Computed values

borophosphosilicate glass (BPSG) with 3 B and 2 P atoms per 14 Si atoms (Si$_{28}$B$_{6}$P$_{4}$O$_{75}$ cell), one Ne atom, at one cell's bottleneck, in a ring of 7 Si, 1 B, 3 P and 11 O atoms, centred 2.42 Å from the nearest atom of the undisturbed glass, closest contact Ne to O 2.53 Å, at the transition state | r2SCAN+rVV10 (remark: the glass is a bond-switching model) | highest harmonic frequency from the guest-only partial Hessian 220 cm⁻¹ | 2nd largest harmonic wavenumber of the guest species with the host immobilized 130 cm⁻¹
a-SiBCN (8 at.% H, Si$_{28}$B$_{24}$N$_{54}$C$_{8}$H$_{10}$ supercell), one H2O molecule, at one cell's lowest site, centred 1.9 Å from the nearest atom of the undisturbed glass, closest contact O to B 1.61 Å, at rest | r2SCAN+rVV10 (remark: the glass is a bond-switching model; for the intact gas, which may also react with the glass) | ω$_{harm}$ of the guest (7th highest mode, fixed host) 450 cm⁻¹ | ω$_{harm}$ of the guest (8th highest mode, fixed host) 330 cm⁻¹ | ω$_{harm}$ of the guest (9th highest mode, fixed host) 300 cm⁻¹
HfO$_{2}$ glass, one He atom, at one cell's bottleneck, in a ring of 4 Hf and 4 O atoms, centred 1.89 Å from the nearest atom of the undisturbed glass, closest contact He to O 2.09 Å, at the transition state | r2SCAN+rVV10 (remark: a learned potential made the glass; the top is approximate, as no saddle converged) | highest harmonic frequency from the guest-only partial Hessian 700 cm⁻¹ | 2nd largest harmonic wavenumber of the guest species with the host immobilized 620 cm⁻¹
hydrogenated amorphous silicon carbide (SiC:H) with 42% H (modelled as Si40C44H60), one Cl2 molecule, at one cell's lowest site, centred 2.17 Å from the nearest atom of the undisturbed glass, closest contact Cl to H 1.90 Å, at rest | r2SCAN+rVV10 (remark: the glass is a bond-switching model; for the intact gas, which may also react with the glass) | highest harmonic frequency from the guest-only partial Hessian 340 cm⁻¹ | 2nd largest harmonic wavenumber of the guest species with the host immobilized 210 cm⁻¹ | harmonic vibrational frequency of the guest's 3rd highest mode with the glass atoms frozen 150 cm⁻¹ | ω$_{harm}$ of the guest (4th highest mode, fixed host) 120 cm⁻¹ | ω$_{harm}$ of the guest (5th highest mode, fixed host) 100 cm⁻¹ | ω$_{harm}$ of the guest (6th highest mode, fixed host) 80 cm⁻¹
hydrogenated amorphous carbon with 36 atomic percent hydrogen (simulated as C$_{96}$H$_{54}$), one CO2 molecule, at one cell's lowest site, centred 2.25 Å from the nearest atom of the undisturbed glass, closest contact O to H 2.31 Å, at rest | r2SCAN+rVV10 (remark: the glass is a bond-switching model; for the intact gas, which may also react with the glass) | ω$_{harm}$ of the guest (7th highest mode, fixed host) 120 cm⁻¹ | ω$_{harm}$ of the guest (8th highest mode, fixed host) 100 cm⁻¹ | ω$_{harm}$ of the guest (9th highest mode, fixed host) 80 cm⁻¹
amorphous SiO2 of low density, one Kr atom, at one cell's bottleneck, in a ring of 8 Si and 8 O atoms, centred 2.36 Å from the nearest atom of the undisturbed glass, closest contact Kr to O 2.78 Å, at the transition state | r2SCAN+rVV10 (remark: the glass is a bond-switching model) | highest harmonic frequency from the guest-only partial Hessian 170 cm⁻¹ | 2nd largest harmonic wavenumber of the guest species with the host immobilized 90 cm⁻¹
organosilicate glass (SiCOH) with 25% of its bridges as Si-CH$_{2}$-Si (Si$_{32}$C$_{16}$O$_{48}$H$_{32}$ model), one H2O molecule, at one cell's bottleneck, centred 1.75 Å from the nearest atom of the undisturbed glass, closest contact H to O 1.89 Å, at the transition state | r2SCAN+rVV10 (remark: the glass is a bond-switching model) | highest harmonic frequency from the guest-only partial Hessian 3800 cm⁻¹ | 2nd largest harmonic wavenumber of the guest species with the host immobilized 3680 cm⁻¹ | harmonic vibrational frequency of the guest's 3rd highest mode with the glass atoms frozen 1640 cm⁻¹ | ω$_{harm}$ of the guest (4th highest mode, fixed host) 520 cm⁻¹ | ω$_{harm}$ of the guest (5th highest mode, fixed host) 340 cm⁻¹ | ω$_{harm}$ of the guest (6th highest mode, fixed host) 250 cm⁻¹
amorphous Nb2O5, one Ne atom, at one cell's lowest site, centred 2.77 Å from the nearest atom of the undisturbed glass, closest contact Ne to O 2.82 Å, at rest | r2SCAN+rVV10 (remark: a learned potential made the glass) | highest harmonic frequency from the guest-only partial Hessian 120 cm⁻¹ | 2nd largest harmonic wavenumber of the guest species with the host immobilized 90 cm⁻¹ | harmonic vibrational frequency of the guest's 3rd highest mode with the glass atoms frozen 70 cm⁻¹
amorphous SiOCN with 11% H (modelled as Si40O40N18C10H14), one N2 molecule, at one cell's bottleneck, in a ring of 11 Si, 2 C, 2 N and 7 O atoms, centred 2.24 Å from the nearest atom of the undisturbed glass, closest contact N to H 2.41 Å, at the transition state | r2SCAN+rVV10 (remark: the glass is a bond-switching model; for the intact gas, which may also react with the glass) | highest harmonic frequency from the guest-only partial Hessian 2490 cm⁻¹ | 2nd largest harmonic wavenumber of the guest species with the host immobilized 200 cm⁻¹ | harmonic vibrational frequency of the guest's 3rd highest mode with the glass atoms frozen 180 cm⁻¹ | ω$_{harm}$ of the guest (4th highest mode, fixed host) 160 cm⁻¹ | ω$_{harm}$ of the guest (5th highest mode, fixed host) 130 cm⁻¹
a-SiOC (9 at.% C, H-free, Si$_{42}$C$_{10}$O$_{64}$ supercell), one NH3 molecule, at one cell's bottleneck, in a ring of 9 Si, 2 C and 7 O atoms, centred 1.57 Å from the nearest atom of the undisturbed glass, closest contact H to O 1.70 Å, at the transition state | r2SCAN+rVV10 (remark: the glass is a bond-switching model; for the intact gas, which may also react with the glass) | ω$_{harm}$ of the guest (7th highest mode, fixed host) 1000 cm⁻¹ | ω$_{harm}$ of the guest (8th highest mode, fixed host) 860 cm⁻¹ | ω$_{harm}$ of the guest (9th highest mode, fixed host) 700 cm⁻¹ | ω$_{harm}$ of the guest (10th highest mode, fixed host) 390 cm⁻¹ | ω$_{harm}$ of the guest (11th highest mode, fixed host) 270 cm⁻¹
organosilicate glass (SiCOH) with CH3/Si = 2/3 (Si$_{27}$C$_{18}$O$_{45}$H$_{54}$ model), one NO molecule, at one cell's bottleneck, centred 1.68 Å from the nearest atom of the undisturbed glass, closest contact N to H 2.51 Å, at the transition state | r2SCAN+rVV10 (remark: the glass is a bond-switching model; the search can miss sites where the gas takes an electron or reacts; one of the path's saddles is unconfirmed, so the barrier may be too low; the top is approximate, as no saddle converged) | highest harmonic frequency from the guest-only partial Hessian 1980 cm⁻¹ | 2nd largest harmonic wavenumber of the guest species with the host immobilized 120 cm⁻¹ | harmonic vibrational frequency of the guest's 3rd highest mode with the glass atoms frozen 100 cm⁻¹ | ω$_{harm}$ of the guest (4th highest mode, fixed host) 80 cm⁻¹ | ω$_{harm}$ of the guest (5th highest mode, fixed host) 80 cm⁻¹
fluorinated silicate glass (SiOF) containing 7 at.% F (Si$_{36}$F$_{8}$O$_{68}$ cell), one Ne atom, at one cell's bottleneck, in a ring of 8 Si and 8 O atoms, centred 2.38 Å from the nearest atom of the undisturbed glass, closest contact Ne to O 2.58 Å, at the transition state | r2SCAN+rVV10 (remark: the glass is a bond-switching model) | highest harmonic frequency from the guest-only partial Hessian 210 cm⁻¹ | 2nd largest harmonic wavenumber of the guest species with the host immobilized 80 cm⁻¹
Si$_{4}$O$_{5}$N$_{2}$ glass, one N2 molecule, at one cell's lowest site, centred 2.83 Å from the nearest atom of the undisturbed glass, closest contact N to O 2.75 Å, at rest | r2SCAN+rVV10 (remark: a learned potential made the glass) | highest harmonic frequency from the guest-only partial Hessian 2490 cm⁻¹ | 2nd largest harmonic wavenumber of the guest species with the host immobilized 190 cm⁻¹ | harmonic vibrational frequency of the guest's 3rd highest mode with the glass atoms frozen 180 cm⁻¹ | ω$_{harm}$ of the guest (4th highest mode, fixed host) 120 cm⁻¹ | ω$_{harm}$ of the guest (5th highest mode, fixed host) 110 cm⁻¹ | ω$_{harm}$ of the guest (6th highest mode, fixed host) 80 cm⁻¹
hydrogenated amorphous silicon carbonitride (SiCN:H) with 39% H (modelled as Si36N22C28H54), one Xe atom, at one cell's bottleneck, centred 2.03 Å from the nearest atom of the undisturbed glass, closest contact Xe to H 2.32 Å, at the transition state | r2SCAN+rVV10 (remark: the glass is a bond-switching model) | highest harmonic frequency from the guest-only partial Hessian 130 cm⁻¹ | 2nd largest harmonic wavenumber of the guest species with the host immobilized 90 cm⁻¹
PSG with a cation fraction P/(P + Si) of 1/9 (model Si$_{32}$P$_{4}$O$_{74}$), one CO2 molecule, at one cell's lowest site, centred 2.64 Å from the nearest atom of the undisturbed glass, closest contact C to O 2.68 Å, at rest | r2SCAN+rVV10 (remark: the glass is a bond-switching model) | highest harmonic frequency from the guest-only partial Hessian 2420 cm⁻¹ | 2nd largest harmonic wavenumber of the guest species with the host immobilized 1360 cm⁻¹ | harmonic vibrational frequency of the guest's 3rd highest mode with the glass atoms frozen 630 cm⁻¹ | ω$_{harm}$ of the guest (4th highest mode, fixed host) 620 cm⁻¹ | ω$_{harm}$ of the guest (5th highest mode, fixed host) 190 cm⁻¹ | ω$_{harm}$ of the guest (6th highest mode, fixed host) 150 cm⁻¹
amorphous GeS2, one H2 molecule, at one cell's lowest site, centred 3.38 Å from the nearest atom of the undisturbed glass, closest contact H to S 3.24 Å, at rest | r2SCAN+rVV10 (remark: a learned potential made the glass) | highest harmonic frequency from the guest-only partial Hessian 4350 cm⁻¹ | 2nd largest harmonic wavenumber of the guest species with the host immobilized 230 cm⁻¹
Si$_{44}$N$_{62}$H$_{26}$ supercell representing amorphous SiN:H with 20 at% H, one NH3 molecule, at one cell's lowest site, centred 1.89 Å from the nearest atom of the undisturbed glass, closest contact H to N 1.78 Å, at rest | r2SCAN+rVV10 (remark: the glass is a bond-switching model; for the intact gas, which may also react with the glass) | highest harmonic frequency from the guest-only partial Hessian 3490 cm⁻¹ | 2nd largest harmonic wavenumber of the guest species with the host immobilized 3360 cm⁻¹ | harmonic vibrational frequency of the guest's 3rd highest mode with the glass atoms frozen 2980 cm⁻¹ | ω$_{harm}$ of the guest (4th highest mode, fixed host) 1630 cm⁻¹ | ω$_{harm}$ of the guest (5th highest mode, fixed host) 1530 cm⁻¹ | ω$_{harm}$ of the guest (6th highest mode, fixed host) 1380 cm⁻¹
organosilicate glass (SiCOH) with one methyl group to three Si (modelled as Si30C10O55H30), one CH4 molecule, at one cell's bottleneck, centred 1.27 Å from the nearest atom of the undisturbed glass, closest contact H to H 2.01 Å, at the transition state | r2SCAN+rVV10 (remark: the glass is a bond-switching model) | ω$_{harm}$ of the guest (13th highest mode, fixed host) 180 cm⁻¹ | ω$_{harm}$ of the guest (14th highest mode, fixed host) 130 cm⁻¹
HfSiO$_{4}$ glass, one H2O molecule, at one cell's bottleneck, centred 1.37 Å from the nearest atom of the undisturbed glass, closest contact H to O 1.70 Å, at the transition state | r2SCAN+rVV10 (remark: a learned potential made the glass; bonds of the glass change; for the intact gas, which may also react with the glass; the barrier is only a lower bound for its path) | highest harmonic frequency from the guest-only partial Hessian 3470 cm⁻¹ | 2nd largest harmonic wavenumber of the guest species with the host immobilized 3270 cm⁻¹ | harmonic vibrational frequency of the guest's 3rd highest mode with the glass atoms frozen 1580 cm⁻¹ | ω$_{harm}$ of the guest (4th highest mode, fixed host) 830 cm⁻¹ | ω$_{harm}$ of the guest (5th highest mode, fixed host) 710 cm⁻¹ | ω$_{harm}$ of the guest (6th highest mode, fixed host) 620 cm⁻¹
Al$_{3}$O$_{3}$N glass, one Ar atom, at one cell's bottleneck, in a ring of 5 Al, 1 N and 4 O atoms, centred 0.71 Å from the nearest atom of the undisturbed glass, closest contact Ar to Al 2.36 Å, at the transition state | r2SCAN+rVV10 (remark: a learned potential made the glass; bonds of the glass change; one of the path's saddles is unconfirmed, so the barrier may be too low) | highest harmonic frequency from the guest-only partial Hessian 360 cm⁻¹ | 2nd largest harmonic wavenumber of the guest species with the host immobilized 260 cm⁻¹
SiO$_{2}$ (amorphous, Si:OH = 6:1, model formula Si$_{36}$O$_{75}$H$_{6}$), one CH4 molecule, at one cell's bottleneck, centred 0.54 Å from the nearest atom of the undisturbed glass, closest contact H to O 2.27 Å, at the transition state | r2SCAN+rVV10 (remark: the glass is a bond-switching model) | highest harmonic frequency from the guest-only partial Hessian 3210 cm⁻¹ | 2nd largest harmonic wavenumber of the guest species with the host immobilized 3160 cm⁻¹ | harmonic vibrational frequency of the guest's 3rd highest mode with the glass atoms frozen 3140 cm⁻¹ | ω$_{harm}$ of the guest (4th highest mode, fixed host) 3040 cm⁻¹ | ω$_{harm}$ of the guest (5th highest mode, fixed host) 1550 cm⁻¹ | ω$_{harm}$ of the guest (6th highest mode, fixed host) 1550 cm⁻¹
a-SiCN:H (21 at.% H, Si$_{46}$N$_{32}$C$_{26}$H$_{28}$), one H2 molecule, at one cell's bottleneck, in a ring of 11 Si, 5 C and 6 N atoms, centred 1.87 Å from the nearest atom of the undisturbed glass, closest contact H to H 1.88 Å, at the transition state | r2SCAN+rVV10 (remark: the glass is a bond-switching model; for the intact gas, which may also react with the glass) | highest harmonic frequency from the guest-only partial Hessian 4350 cm⁻¹ | 2nd largest harmonic wavenumber of the guest species with the host immobilized 620 cm⁻¹ | harmonic vibrational frequency of the guest's 3rd highest mode with the glass atoms frozen 410 cm⁻¹ | ω$_{harm}$ of the guest (4th highest mode, fixed host) 390 cm⁻¹ | ω$_{harm}$ of the guest (5th highest mode, fixed host) 340 cm⁻¹